First-principles data

crystal; case; method; lowest Hirshfeld spin population (Nα − Nβ) on one N atom; highest Hirshfeld atomic spin density on any N atom; Hirshfeld spin on the C not bound to H
gaseous Me-amd; name: the neutral radical of the N,N'-dimethylacetamidinato ligand; ωB97X-D3(BJ); 0.44; 0.49; -0.07